Simulation summary

Calculations on K2NaLiCu4Se4 (space group C2/m) with PBEsol+D3 (remark: doubtful: it includes the strain energy of another functional's geometry) yield an energy relative to the composition-weighted average of KNaCu₂Se₂ and KLiCu₂Se₂ in their P3̄m1 forms of 19.25 meV atom⁻¹.